First-principles data

According to RPBE, diffusion of the N vacancy along the (11-22) twin boundary in WC-type TaN (remark: not checked against measurements) has a migration barrier (along [1-100]) of 2.31 eV, a migration barrier (along [11-2-3]) of 2.23 eV, a migration barrier in the easiest direction minus the bulk's of -1.53 eV and a migration barrier in the easiest direction minus the bulk's, plus the segregation energy of -2.92 eV.

According to PBEsol, Ga migration by the interstitial mechanism in zinc-blende SiGe (space group F-43m) (an ordered alloy, path: the lowest for long-range travel, charge +1) (remark: not checked against measurements) has a migration barrier of 1.33 eV, a migration volume (positive if pressure raises the barrier) of 3.1 Å³, a slope of the migration barrier with tensile biaxial strain in the (001) plane of -20 meV/%, a slope of the migration barrier with tensile strain under uniaxial stress along [110] (minimum over orientations) of -58 meV/% and a slope of the migration barrier with tensile strain under uniaxial stress along [110] (maximum over orientations) of 39 meV/%.